Computed values

At the LDA level, Ca2H3Br (P-3m1) shows a calculated band gap of 1.22 eV.

According to PET-MAD-S 1.6 (machine-learned potential), Hg2Zn2SeTe3 (No. 156) ((10-10) plane strained biaxially by -1.6%) has an energy relative to the unstrained cell of 3.639 meV/atom and a mean in-plane stress, positive in tension of -1.230 GPa.

According to r2SCAN, GaAl3As3P (R3m) has a lowest optical phonon at the zone centre (negative if imaginary) of 97.06 cm⁻¹, a mean lattice thermal conductivity at 300 K of 42.34 W/(m K), a lattice thermal conductivity across the c axis at 300 K of 40.74 W/(m K), a lattice thermal conductivity along the c axis at 300 K of 45.54 W/(m K) and a mean lattice thermal conductivity at 300 K with a single isotope of each element of 43.14 W/(m K).

According to PBEsol, W2InCsO8 (No. 164) ((10-10) plane strained biaxially by -3%) (remark: without LO-TO splitting) has a highest zone-center phonon of 1008 cm⁻¹.

According to PBEsol, AuPt (No. 194) has a resistivity from phonons at 300 K (in the basal plane) of 5.591 μΩ cm, a resistivity from phonons at 300 K (along c) of 5.939 μΩ cm, an electron-phonon coupling constant λ of 0.226 and an electrons' mean free path at 300 K of 16.69 nm. As measured, Au0.5Pt0.5 (alloy) has a resistivity of 43.5 μΩ cm (quenched single-phase solid solution, approximate maximum near 50% Au).

At the MACE-MPA-0 (machine-learned potential) level, CdBeGe2P4 (No. 82) shows a bulk modulus of 67 GPa.

At the ωB97X level, ilmenite-type NiMnO3 shows a largest spin moment on one atom of 2.856 μB. As measured, it has an ordered moment of 2.2 μB (for Mn, neutron diffraction).

At the r2SCAN level, LaHfN2 (R-3m) shows a phonon-limited resistivity at 300 K of 21.6 μΩ cm.

At the PBEsol level, CuInGeO4 (I-4) (remark: without LO-TO splitting) shows a highest zone-center phonon of 695 cm⁻¹.

At the r2SCAN level, RbK4CuSb2 (R-3m) shows an electron effective mass of 0.22 electron masses.

At the r2SCAN level, BiTlS2 (No. 166) (at 2 gigapascals) shows a change in volume of -3.923 %.

According to PBEsol, BiHgRbBr5Cl (No. 1) has a volume of 37.3 Å³ per atom.